Relaxed structures from a DFT study of interstitial H in amorphous Al-Sn-Zn oxide (Al:Sn:Zn = 1:2:4)

They can include metastable forms and reference structures, such as a clean host or a free molecule. Learned potentials proposed many of the starting structures, and made any amorphous part.

A periodic cell (Al10HO95Sn20Zn40, charge +1), relaxed in r2SCAN:
166
Lattice="12.6538 0 0 0 12.6538 0 0 0 12.6538" pbc="T T T"
Sn 9.152 4.58 0.062
O 9.296 6.7 0.141
Sn 3.578 6.096 0.228
Sn 3.433 12.14 0.209
Al 12.381 9.299 0.349
O 8.112 11.941 0.434
O 3.297 1.419 0.711
O 6.576 8.982 0.808
O 1.338 3.516 0.927
Zn 11.534 6.409 0.918
Zn 6.304 1.155 1.022
O 10.927 4.579 1.061
O 3.645 8.013 1.141
O 5.26 12.207 1.131
Sn 9.421 0.652 1.252
O 5.48 2.917 1.317
O 5.329 5.964 1.271
O 12.522 10.774 1.318
Sn 12.124 2.899 1.378
O 2.037 5.941 1.448
O 9.368 9.702 1.411
O 2.683 10.709 1.351
O 0.075 0.909 1.518
Sn 8.501 7.952 1.507
O 12.219 8.042 1.541
Zn 6.636 10.903 1.497
Al 6.181 4.465 1.774
O 8.007 4.457 1.779
O 10.41 2.153 2.189
Sn 5.307 7.95 2.226
Zn 3.84 2.239 2.422
O 7.84 1.258 2.474
Al 1.596 4.519 2.501
O 10.254 12.087 2.639
O 9.686 6.966 2.846
O 7.113 7.436 2.846
Zn 8.908 3.056 2.916
Zn 2.28 7.24 2.896
Sn 12.356 12.097 2.857
O 0.136 3.606 3.138
O 4.995 9.823 3.068
O 3.141 3.907 3.152
Zn 12.442 9.001 3.161
Zn 9.371 10.495 3.236
Sn 3.031 10.535 3.263
O 7.286 11.141 3.412
O 6.086 4.696 3.543
Zn 7.96 5.713 3.52
O 1.721 12.122 3.542
O 1.805 8.998 3.67
O 4.131 7.215 3.773
O 1.278 5.788 3.874
Zn 4.324 5.316 4.122
O 12.003 10.615 4.239
Sn 7.693 0.285 4.327
O 3.827 1.44 4.267
H 10.954 0.536 4.47
O 11.945 0.575 4.521
O 8.58 3.954 4.546
Zn 12.536 2.538 4.642
O 12.096 7.785 4.611
Al 5.853 10.487 4.608
O 9.317 9.342 4.715
Sn 10.047 7.458 4.785
O 3.992 11.18 4.934
O 6.636 1.79 4.995
Zn 2.866 3.235 5.049
Al 0.014 6.118 5.007
Zn 6.635 3.697 5.094
O 10.975 5.569 5.056
Sn 2.394 0.414 5.263
O 9.397 0.451 5.279
O 8.251 6.557 5.259
O 6.126 8.954 5.475
O 1.457 2.119 5.644
Zn 1.248 8.538 5.556
O 6.445 11.903 5.647
Zn 4.267 7.899 5.683
Zn 5.153 0.972 5.775
O 11.112 2.869 5.822
O 3.745 4.644 5.827
Al 6.941 7.438 6.02
Sn 9.777 4.327 6.084
Sn 12.192 11.257 6.178
O 1.485 11.688 6.345
Al 10.214 1.48 6.442
O 5.481 6.547 6.355
O 0.554 6.52 6.64
O 2.883 8.82 6.594
Zn 9.138 9.686 6.6
O 10.129 7.819 6.825
O 6.329 3.828 6.947
O 0.178 9.466 6.897
Zn 3.364 10.758 6.861
O 3.694 0.649 6.964
O 11.522 0.51 7.23
O 9.118 2.598 7.277
O 10.53 10.872 7.281
Sn 4.787 4.984 7.523
O 7.619 7.746 7.604
Zn 11.89 7.834 7.553
Zn 6.699 11.845 7.602
O 9.587 5.325 7.755
O 5.092 10.599 7.845
O 7.878 10.348 7.893
Zn 7.238 2.492 7.96
Zn 1.464 5.999 8.216
Al 9.133 7.011 8.246
Zn 1.675 9.099 8.24
Zn 6.341 9.057 8.178
O 3.354 6.168 8.402
Zn 12.42 1.969 8.544
O 3.801 3.386 8.457
O 6.782 0.767 8.705
O 1.338 0.939 8.829
Sn 3.217 1.535 8.827
O 11.785 3.721 8.92
Sn 10.773 12.057 8.93
Zn 9.756 3.74 9.024
O 2.565 10.617 8.981
O 0.498 7.875 9.158
O 10.163 8.241 9.332
O 5.701 5.546 9.351
Zn 8.761 9.713 9.447
O 7.808 3.521 9.537
O 10.752 1.264 9.563
O 12.318 11.053 9.631
O 4.293 0.128 9.819
O 8.397 6.41 9.811
Zn 4.424 6.995 9.818
Sn 4.418 10.657 9.758
O 5.338 8.758 9.925
Zn 1.369 11.919 9.89
O 1.296 5.124 10.004
Zn 3.06 4.294 10.098
Al 7.237 5.145 10.078
Zn 11.929 9.176 10.108
Al 6.044 0.308 10.239
O 9.409 11.383 10.194
O 6.255 11.243 10.55
O 2.939 2.362 10.728
Sn 12.18 4.44 10.767
O 10.15 4.241 10.981
Zn 1.111 7.108 10.969
Zn 9.446 7.496 11.035
Zn 7.514 2.681 11.248
Zn 10.53 1.757 11.345
O 3.105 7.232 11.286
O 8.338 9.21 11.345
Zn 6.414 9.458 11.516
O 6.076 1.479 11.574
O 12.145 6.228 11.678
O 3.852 10.555 11.674
O 4.04 4.557 11.766
O 7.327 4.641 11.826
O 0.976 8.967 11.835
O 1.658 12.533 11.763
O 12.264 2.635 11.859
O 11.042 9.488 11.864
Zn 4.443 2.684 12.12
Zn 1.699 2.09 12.213
Sn 9.485 10.733 12.155
Zn 2.779 9.127 12.449
O 10.665 12.534 12.412
O 8.998 2.257 12.512
Zn 12.623 12.293 12.625

A periodic cell (Al10HO95Sn20Zn40, charge +1), relaxed in HSE06:
166
Lattice="12.6538 0 0 0 12.6538 0 0 0 12.6538" pbc="T T T"
Zn 12.637 12.281 0.008
Sn 9.158 4.588 0.06
O 9.27 6.703 0.143
Sn 3.584 6.089 0.233
Sn 3.438 12.137 0.221
Al 12.384 9.299 0.372
O 8.14 11.933 0.433
O 3.311 1.409 0.704
O 6.571 8.983 0.807
O 1.333 3.502 0.941
Zn 11.564 6.4 0.911
Zn 6.301 1.164 1.016
O 10.922 4.577 1.058
O 3.652 8.004 1.138
O 5.27 12.208 1.108
Sn 9.434 0.648 1.249
O 5.476 2.921 1.322
O 5.323 5.959 1.27
Sn 12.122 2.902 1.378
O 2.051 5.932 1.448
O 9.348 9.688 1.408
O 2.71 10.728 1.383
O 12.54 10.765 1.356
O 0.069 0.911 1.538
Sn 8.5 7.942 1.515
Zn 6.642 10.906 1.492
O 12.204 8.045 1.556
Al 6.181 4.465 1.774
O 8.006 4.451 1.765
O 10.41 2.156 2.168
Sn 5.304 7.958 2.22
Zn 3.821 2.249 2.417
O 7.856 1.242 2.46
Al 1.589 4.522 2.502
O 10.259 12.083 2.631
O 7.1 7.428 2.819
Zn 8.903 3.057 2.901
O 9.659 6.963 2.862
Zn 2.292 7.236 2.899
Sn 12.348 12.105 2.873
O 0.119 3.625 3.129
O 4.987 9.813 3.076
O 3.127 3.913 3.159
Zn 12.455 9.012 3.178
Zn 9.362 10.492 3.228
Sn 3.028 10.541 3.29
O 7.281 11.149 3.413
O 6.096 4.691 3.541
Zn 7.947 5.714 3.526
O 1.703 12.108 3.578
O 1.815 8.999 3.685
O 4.142 7.212 3.766
O 1.26 5.801 3.867
Zn 4.335 5.312 4.117
Sn 7.684 0.288 4.313
O 3.759 1.426 4.261
O 11.993 10.637 4.259
H 10.941 0.559 4.454
O 11.926 0.605 4.5
Zn 12.514 2.559 4.633
O 8.586 3.945 4.55
O 12.068 7.787 4.605
Al 5.856 10.482 4.606
O 9.323 9.337 4.713
Sn 10.034 7.456 4.789
O 6.571 1.766 4.908
O 4.012 11.172 4.934
Al 12.651 6.131 4.996
Zn 2.862 3.245 5.052
Zn 6.643 3.664 5.091
O 10.966 5.572 5.072
Sn 2.332 0.443 5.284
O 9.376 0.474 5.262
O 8.242 6.565 5.26
O 6.132 8.954 5.476
O 1.431 2.153 5.649
Zn 1.265 8.505 5.574
O 6.453 11.903 5.643
Zn 5.109 0.901 5.705
Zn 4.282 7.908 5.677
O 11.108 2.875 5.837
O 3.767 4.641 5.826
Al 6.94 7.438 6.031
Sn 9.775 4.319 6.082
Sn 12.186 11.234 6.186
Al 10.208 1.479 6.432
O 5.482 6.557 6.384
O 1.456 11.703 6.353
O 0.57 6.54 6.618
O 2.898 8.833 6.599
Zn 9.138 9.68 6.6
O 10.13 7.813 6.824
O 3.658 0.65 6.948
O 6.317 3.81 6.943
O 0.184 9.459 6.887
Zn 3.38 10.774 6.859
O 11.503 0.493 7.215
O 9.117 2.598 7.264
O 10.542 10.862 7.292
Sn 4.795 4.973 7.523
O 7.626 7.759 7.604
Zn 11.892 7.837 7.554
Zn 6.71 11.842 7.606
O 9.581 5.326 7.736
O 7.888 10.348 7.903
O 5.097 10.613 7.862
Zn 7.247 2.496 7.97
Zn 1.472 6 8.205
Al 9.133 7.01 8.236
Zn 1.673 9.127 8.238
Zn 6.345 9.069 8.184
O 3.8 3.374 8.446
O 3.363 6.138 8.414
Zn 12.412 1.965 8.535
O 6.785 0.767 8.707
O 1.345 0.954 8.834
Sn 3.217 1.538 8.82
O 11.775 3.714 8.94
Sn 10.796 12.046 8.928
Zn 9.757 3.773 9.028
O 2.579 10.627 8.989
O 0.51 7.885 9.159
O 10.167 8.225 9.336
O 5.704 5.529 9.351
Zn 8.799 9.716 9.442
O 7.822 3.52 9.54
O 10.778 1.235 9.566
O 12.338 11.046 9.611
O 4.294 0.139 9.797
O 8.386 6.405 9.791
Zn 4.435 6.989 9.819
Sn 4.421 10.669 9.763
O 5.33 8.771 9.927
Zn 1.378 11.933 9.898
O 1.28 5.11 9.986
Zn 3.053 4.293 10.088
Al 7.241 5.135 10.074
Zn 11.945 9.177 10.134
Al 6.036 0.318 10.232
O 9.449 11.375 10.198
O 6.236 11.258 10.56
O 2.94 2.362 10.718
Sn 12.178 4.437 10.769
O 10.154 4.285 10.987
Zn 1.124 7.099 10.963
Zn 9.4 7.489 11.028
Zn 10.558 1.725 11.35
Zn 7.537 2.677 11.252
O 3.116 7.218 11.297
O 8.345 9.225 11.341
Zn 6.422 9.461 11.511
O 6.081 1.491 11.56
O 12.182 6.203 11.693
O 3.829 10.575 11.668
O 4.021 4.558 11.77
O 7.344 4.639 11.819
O 1.663 12.531 11.783
O 12.262 2.655 11.867
O 0.974 8.956 11.861
O 11.057 9.516 11.883
Zn 4.447 2.687 12.107
Zn 1.711 2.087 12.215
Sn 9.492 10.732 12.157
Zn 2.787 9.124 12.449
O 10.676 12.524 12.425
O 9.021 2.248 12.5

A periodic cell (Al10HO95Sn20Zn40, charge +1), relaxed in r2SCAN:
166
Lattice="12.6538 0 0 0 12.6538 0 0 0 12.6538" pbc="T T T"
Sn 9.197 4.578 0.075
Zn 0.022 12.296 0.094
O 9.351 6.704 0.154
Sn 3.461 12.13 0.247
Sn 3.58 6.096 0.256
Al 12.418 9.341 0.382
O 8.163 11.95 0.487
O 3.301 1.404 0.753
O 6.63 8.96 0.831
Zn 11.629 6.391 0.854
O 1.39 3.512 0.974
Zn 6.332 1.165 1.083
O 10.976 4.581 1.082
O 3.685 8.002 1.15
O 5.292 12.211 1.171
Sn 9.471 0.668 1.308
O 5.339 5.95 1.296
O 5.47 2.908 1.365
Sn 12.175 2.904 1.409
O 9.425 9.697 1.449
O 2.724 10.703 1.395
O 12.526 10.781 1.421
O 2.048 5.953 1.495
Sn 8.543 7.945 1.537
O 12.231 8.038 1.52
Zn 6.649 10.885 1.53
O 0.111 0.914 1.628
Al 6.185 4.454 1.81
O 8.018 4.473 1.797
O 10.471 2.17 2.246
Sn 5.337 7.922 2.251
O 7.896 1.262 2.518
Zn 3.743 2.265 2.455
Al 1.625 4.531 2.553
O 10.271 12.14 2.751
Zn 8.947 3.083 2.905
O 9.704 6.941 2.871
O 7.146 7.417 2.876
Zn 2.309 7.24 2.957
Sn 12.353 12.137 2.995
Zn 12.486 9.005 3.138
O 5.053 9.793 3.063
O 0.208 3.552 3.194
O 3.158 3.938 3.228
Sn 3.095 10.539 3.316
Zn 9.424 10.494 3.279
O 7.32 11.127 3.432
Zn 7.943 5.683 3.549
O 6.085 4.684 3.58
O 1.762 12.037 3.619
O 1.833 9.007 3.7
O 4.153 7.219 3.815
O 1.276 5.787 3.91
Zn 4.346 5.322 4.201
O 11.94 10.572 4.249
Sn 7.67 0.273 4.353
O 3.453 1.513 4.356
O 8.532 3.876 4.569
O 12.12 7.794 4.613
Al 5.915 10.441 4.623
O 6.335 1.662 4.747
Zn 12.481 2.534 4.682
O 9.276 9.296 4.734
O 12.423 0.476 4.821
Sn 10.079 7.445 4.786
O 4.152 11.166 4.939
Al 0.022 6.131 5.042
Zn 6.586 3.537 5.066
O 10.986 5.563 5.086
Zn 2.806 3.282 5.165
O 8.3 6.474 5.309
Sn 1.989 0.542 5.35
O 9.274 0.325 5.512
O 6.174 8.912 5.493
Zn 4.929 0.687 5.577
Zn 1.201 8.602 5.583
O 6.508 11.848 5.694
O 11.038 2.896 5.794
Zn 4.263 7.911 5.751
O 3.648 4.734 5.9
Al 6.965 7.389 6.022
O 1.295 2.342 6.066
Sn 9.693 4.385 6.101
Sn 12.202 11.301 6.131
Al 10.151 1.533 6.429
O 5.497 6.526 6.355
O 1.482 11.662 6.471
H 9.781 11.747 6.49
O 2.86 8.908 6.581
Zn 9.031 9.512 6.637
O 0.555 6.555 6.675
O 10.152 7.797 6.843
O 6.274 3.766 6.912
O 0.064 9.518 6.93
Zn 3.412 10.885 6.854
O 3.591 0.58 6.963
O 10.332 11.103 7.036
O 9.022 2.645 7.206
O 11.437 0.661 7.372
Sn 4.798 4.982 7.544
O 7.663 7.747 7.593
Zn 11.894 7.824 7.63
Zn 6.702 11.841 7.636
O 9.636 5.295 7.83
Zn 0.162 2.214 7.885
O 7.891 10.335 7.939
O 5.099 10.582 7.882
Zn 7.188 2.49 7.999
Zn 1.562 5.996 8.162
Zn 6.357 9.036 8.217
Zn 1.677 9.184 8.22
Al 9.159 6.98 8.283
O 3.418 6.261 8.371
O 3.792 3.394 8.475
O 6.779 0.757 8.734
O 1.366 1.028 8.847
Sn 3.278 1.513 8.836
O 11.848 3.553 8.873
Zn 9.795 3.498 9.022
O 2.556 10.652 9.06
Sn 10.729 12.371 9.069
O 0.5 7.992 9.192
O 10.186 8.246 9.344
O 5.721 5.528 9.367
O 7.808 3.516 9.544
Zn 8.806 9.728 9.479
O 12.258 11.209 9.502
O 10.059 1.447 9.668
O 8.386 6.439 9.838
Sn 4.427 10.648 9.794
O 4.329 0.114 9.857
O 1.334 5.092 9.904
Zn 4.448 6.985 9.855
Zn 1.354 11.997 9.886
O 5.367 8.748 9.96
Zn 3.069 4.251 10.148
Al 7.267 5.133 10.095
Zn 11.941 9.313 10.098
O 9.476 11.37 10.215
Al 6.08 0.296 10.284
O 6.285 11.228 10.579
Sn 12.231 4.385 10.673
O 3.016 2.331 10.765
Zn 1.12 7.157 10.947
O 10.21 4.199 10.978
Zn 9.453 7.504 11.051
Zn 7.588 2.652 11.253
O 3.101 7.209 11.299
Zn 10.575 1.845 11.421
O 8.388 9.23 11.379
Zn 6.453 9.455 11.545
O 6.13 1.472 11.615
O 12.228 6.162 11.633
O 3.902 10.548 11.721
O 4.043 4.548 11.805
O 7.38 4.636 11.837
O 1.664 12.526 11.794
O 12.332 2.62 11.875
O 1.012 9.005 11.868
O 11.112 9.581 11.867
Zn 1.737 2.08 12.219
Zn 4.494 2.675 12.159
Sn 9.52 10.757 12.197
Zn 2.803 9.138 12.5
O 10.715 12.571 12.455
O 9.017 2.307 12.611

A periodic cell (Al10HO95Sn20Zn40, charge +1), relaxed in HSE06:
166
Lattice="12.6538 0 0 0 12.6538 0 0 0 12.6538" pbc="T T T"
Sn 9.195 4.588 0.085
Zn 0.02 12.306 0.108
O 9.328 6.711 0.153
Sn 3.584 6.089 0.259
Sn 3.46 12.129 0.258
Al 12.416 9.348 0.382
O 8.184 11.951 0.494
O 3.313 1.395 0.751
Zn 11.644 6.383 0.84
O 6.626 8.963 0.827
O 1.382 3.495 1.002
Zn 6.33 1.17 1.073
O 10.969 4.579 1.087
O 3.691 7.993 1.147
O 5.298 12.211 1.149
Sn 9.479 0.664 1.321
O 5.333 5.946 1.293
O 5.471 2.911 1.367
Sn 12.171 2.909 1.426
O 9.404 9.689 1.435
O 2.748 10.71 1.415
O 12.543 10.786 1.415
O 2.07 5.931 1.5
Sn 8.545 7.94 1.542
O 12.218 8.042 1.508
Zn 6.654 10.889 1.528
O 0.102 0.918 1.651
Al 6.183 4.455 1.811
O 8.014 4.475 1.793
O 10.469 2.173 2.239
Sn 5.337 7.926 2.24
O 7.906 1.246 2.527
Zn 3.735 2.267 2.457
Al 1.621 4.521 2.563
O 10.285 12.134 2.747
O 7.137 7.411 2.846
Zn 8.934 3.081 2.901
O 9.686 6.941 2.88
Zn 2.333 7.219 2.958
Sn 12.357 12.125 2.991
Zn 12.508 8.971 3.137
O 5.041 9.78 3.073
O 0.195 3.551 3.209
O 3.146 3.93 3.245
Sn 3.087 10.526 3.33
Zn 9.418 10.49 3.262
O 7.313 11.134 3.437
O 6.087 4.675 3.579
Zn 7.928 5.687 3.555
O 1.751 12.01 3.645
O 1.849 8.986 3.712
O 4.172 7.208 3.805
O 1.263 5.787 3.905
Zn 4.35 5.309 4.202
O 11.952 10.546 4.211
Sn 7.652 0.272 4.355
O 3.422 1.494 4.355
O 8.534 3.886 4.573
O 12.098 7.775 4.605
Al 5.911 10.439 4.619
O 6.32 1.653 4.733
Zn 12.456 2.502 4.681
O 9.282 9.284 4.717
O 12.41 0.432 4.832
Sn 10.067 7.439 4.787
O 4.147 11.156 4.933
Al 0.004 6.123 5.03
Zn 6.594 3.523 5.07
O 10.974 5.559 5.098
Zn 2.794 3.274 5.175
O 8.29 6.491 5.307
Sn 1.975 0.533 5.364
O 9.243 0.345 5.51
O 6.174 8.915 5.495
Zn 4.904 0.67 5.551
Zn 1.232 8.527 5.598
Zn 4.288 7.918 5.734
O 6.491 11.851 5.686
O 11.012 2.884 5.783
O 3.669 4.714 5.905
Al 6.965 7.395 6.036
O 1.276 2.326 6.053
Sn 9.692 4.377 6.101
Sn 12.227 11.238 6.077
Al 10.123 1.536 6.44
O 5.502 6.533 6.379
H 9.836 11.763 6.419
O 1.467 11.661 6.48
O 2.881 8.9 6.588
Zn 9.054 9.528 6.619
O 0.573 6.557 6.651
O 10.154 7.798 6.836
O 6.266 3.766 6.915
O 0.086 9.49 6.906
Zn 3.422 10.879 6.856
O 10.382 11.11 6.945
O 3.568 0.59 6.956
O 9.015 2.663 7.21
O 11.382 0.702 7.419
Sn 4.805 4.978 7.548
O 7.667 7.764 7.596
Zn 11.898 7.817 7.626
Zn 6.716 11.844 7.633
O 9.634 5.303 7.811
Zn 0.137 2.206 7.898
O 7.919 10.347 7.929
O 5.106 10.597 7.896
Zn 7.186 2.504 8.013
Zn 1.567 5.972 8.15
Zn 6.371 9.061 8.22
Zn 1.681 9.194 8.216
Al 9.159 6.986 8.271
O 3.421 6.226 8.389
O 3.803 3.382 8.473
O 6.775 0.762 8.731
O 1.37 1.039 8.848
Sn 3.272 1.52 8.831
O 11.842 3.562 8.891
Zn 9.795 3.51 9.03
O 2.568 10.654 9.064
Sn 10.754 12.421 9.107
O 0.499 8.007 9.192
O 10.189 8.246 9.338
O 5.728 5.525 9.368
Zn 8.85 9.748 9.462
O 12.259 11.238 9.516
O 7.813 3.523 9.553
O 10.056 1.464 9.718
O 4.324 0.128 9.833
O 8.387 6.439 9.822
Sn 4.43 10.663 9.797
O 1.318 5.077 9.893
Zn 4.456 6.988 9.856
Zn 1.369 12.006 9.893
O 5.361 8.766 9.959
Zn 3.066 4.252 10.141
Al 7.273 5.135 10.092
Zn 11.947 9.331 10.105
O 9.505 11.386 10.211
Al 6.067 0.31 10.272
O 6.266 11.247 10.583
Sn 12.23 4.382 10.681
O 3.008 2.333 10.758
Zn 1.124 7.157 10.939
O 10.215 4.206 11.003
Zn 9.414 7.516 11.044
Zn 7.596 2.662 11.263
O 3.108 7.196 11.31
O 8.394 9.261 11.362
Zn 10.566 1.886 11.46
Zn 6.46 9.463 11.537
O 6.127 1.484 11.599
O 12.251 6.141 11.636
O 3.876 10.571 11.711
O 4.028 4.549 11.81
O 7.395 4.649 11.834
O 1.669 12.532 11.812
O 12.337 2.644 11.892
O 1.009 8.998 11.877
O 11.115 9.609 11.871
Zn 1.743 2.077 12.226
Zn 4.492 2.678 12.15
Sn 9.523 10.77 12.192
Zn 2.808 9.137 12.496
O 10.71 12.58 12.469
O 9.005 2.316 12.639

A periodic cell (Al10HO95Sn20Zn40, charge +1), relaxed in r2SCAN:
166
Lattice="12.6538 0 0 0 12.6538 0 0 0 12.6538" pbc="T T T"
Zn 12.639 12.282 0.048
Sn 9.2 4.582 0.053
O 9.394 6.685 0.167
Sn 3.553 6.101 0.256
Sn 3.441 12.118 0.257
Al 12.398 9.326 0.442
O 8.135 11.887 0.428
O 3.316 1.398 0.746
O 6.635 8.95 0.81
Zn 11.596 6.391 0.9
O 1.466 3.507 0.968
Zn 6.244 1.168 1.069
O 10.961 4.526 1.088
O 3.671 8.006 1.149
Sn 9.409 0.605 1.223
O 5.272 12.187 1.17
O 5.442 2.934 1.335
Sn 12.24 2.939 1.342
O 5.322 5.961 1.274
O 9.431 9.7 1.446
O 2.726 10.675 1.399
O 12.531 10.791 1.44
O 2.017 5.983 1.498
Sn 8.55 7.948 1.529
Zn 6.635 10.867 1.503
O 0.001 0.949 1.558
O 12.236 8.033 1.586
Al 6.156 4.473 1.79
O 7.993 4.479 1.764
Sn 5.333 7.925 2.233
O 7.849 1.243 2.429
O 10.409 2.195 2.397
Zn 3.686 2.301 2.431
Al 1.631 4.577 2.567
O 10.295 12.178 2.673
O 7.14 7.402 2.845
Zn 8.684 3.036 2.885
O 9.697 6.95 2.881
Zn 2.293 7.266 2.968
Sn 12.387 12.157 2.984
O 0.171 3.64 3.128
O 5.059 9.785 3.065
H 10.686 1.686 3.18
O 3.154 3.968 3.24
Zn 12.479 9.058 3.202
Sn 3.107 10.53 3.323
Zn 9.435 10.544 3.267
O 7.312 11.139 3.402
O 6.073 4.677 3.563
Zn 7.926 5.693 3.558
O 1.764 12.017 3.581
O 1.822 9.02 3.734
O 4.148 7.234 3.802
O 1.265 5.817 3.942
Zn 4.352 5.35 4.219
Sn 7.628 0.284 4.328
O 3.371 1.518 4.333
O 11.909 10.676 4.319
O 12.486 0.736 4.595
O 6.239 1.646 4.643
O 8.486 3.881 4.562
O 12.086 7.831 4.628
Al 5.941 10.44 4.619
Zn 12.569 2.75 4.722
O 9.303 9.355 4.726
Sn 10.051 7.473 4.807
O 4.186 11.197 4.922
Zn 6.537 3.512 5.061
O 10.972 5.58 5.094
Al 12.65 6.178 5.065
O 9.348 0.483 5.198
Zn 2.86 3.264 5.195
Sn 1.859 0.58 5.289
O 8.281 6.494 5.302
Zn 4.856 0.62 5.495
O 6.189 8.912 5.487
Zn 1.228 8.551 5.632
Zn 4.295 7.955 5.731
O 6.55 11.845 5.699
O 11.047 2.916 5.772
O 3.664 4.735 5.907
O 1.309 2.4 6.113
Sn 9.681 4.363 6.078
Al 6.964 7.393 6.053
Al 10.182 1.489 6.335
O 5.483 6.521 6.324
Sn 12.117 11.228 6.271
O 1.389 11.713 6.435
O 2.909 8.954 6.577
Zn 9.13 9.699 6.611
O 0.545 6.621 6.688
O 10.102 7.824 6.834
O 3.574 0.537 6.946
O 6.291 3.749 6.911
Zn 3.401 10.969 6.873
O 0.13 9.467 6.974
O 9.04 2.573 7.168
O 11.483 0.621 7.261
O 10.46 10.968 7.368
Sn 4.822 4.984 7.542
Zn 6.738 11.807 7.647
O 7.593 7.656 7.658
O 9.596 5.255 7.807
Zn 11.806 7.921 7.765
Zn 0.145 2.187 7.873
O 5.112 10.577 7.885
Zn 7.212 2.451 7.977
O 7.891 10.278 7.952
Zn 1.555 6.033 8.152
Zn 6.369 9.02 8.243
Zn 1.75 9.152 8.218
Al 9.129 6.941 8.273
O 3.812 3.39 8.447
O 3.416 6.22 8.411
O 6.803 0.731 8.741
Sn 3.312 1.512 8.799
O 1.394 1.073 8.854
O 11.839 3.54 8.86
Zn 9.803 3.426 8.977
O 2.562 10.687 9.03
Sn 10.698 12.261 8.978
O 0.565 8.011 9.244
O 10.227 8.127 9.304
O 5.737 5.504 9.368
Zn 8.939 9.643 9.415
O 7.831 3.465 9.535
O 10.119 1.376 9.607
O 12.294 11.309 9.688
O 4.345 0.121 9.847
Sn 4.432 10.648 9.789
O 1.313 5.106 9.898
O 8.417 6.38 9.865
Zn 4.461 6.968 9.871
Zn 1.399 12.066 9.883
O 5.349 8.736 9.973
Zn 3.065 4.263 10.105
Al 7.286 5.088 10.08
O 9.453 11.32 10.207
Al 6.094 0.279 10.287
Zn 12.272 9.437 10.276
Sn 12.213 4.385 10.648
O 6.271 11.213 10.607
O 3.056 2.344 10.742
O 10.205 4.162 10.97
Zn 1.119 7.09 10.956
Zn 9.542 7.45 11.031
Zn 7.639 2.609 11.251
O 3.083 7.228 11.305
Zn 10.632 1.771 11.354
O 8.42 9.145 11.351
Zn 6.502 9.415 11.502
O 6.16 1.462 11.619
O 12.22 6.131 11.678
O 3.838 10.564 11.692
O 4.026 4.579 11.777
O 7.386 4.577 11.826
O 1.658 12.557 11.818
O 12.354 2.627 11.858
O 0.981 9.017 11.893
O 11.118 9.534 11.893
Zn 4.505 2.707 12.127
Sn 9.509 10.697 12.147
Zn 1.775 2.066 12.182
O 10.692 12.543 12.416
Zn 2.804 9.127 12.48
O 9.111 2.273 12.638
